First-principles data

Compound  Symmetry  System  Functional  Remark  Result
ordered ZnS₀.₅Se₀.₅  P4̄m2  +1.5% biaxial strain in the (110) plane, other dimensions held  PBE+D3(BJ)  -  hole eff. mass (directional harmonic avg.) 0.315 m0; elastic strain energy 4.207 meV per atom; mean in-plane stress σ∥ (positive = tensile) 2.139 GPa
YSc2Al2N5  Cm  -  PET-OMAD-S+D3(BJ) (machine-learned potential)  without LO-TO splitting  top zone-centre optical mode 737 cm^-1
CaSb₂O₆  P3̄1m  on the lattice of PbSb2O6  DFT (PBE)  without LO-TO splitting  top zone-centre optical mode 594 cm^-1
Ta₃Sn  P6₃/mmc  -  DFT (PBEsol)  -  volumetric mass density 14.88 g/cm3; mean nearest-neighbour distance 2.841 Å; a 5.900 Å; c lattice constant 4.900 Å; average distance from the Ta site to its 12 nearest neighbors 2.959 Å